Calculated properties

## NaCl(100) [Fm-3m]/Cu2WS4(001) [I-42m] junction
r²SCAN+rVV10 results
work of separation: 0.27 J/m²
d_min (film–substrate): 3.02 angstrom
interface dipole: 0.02 eV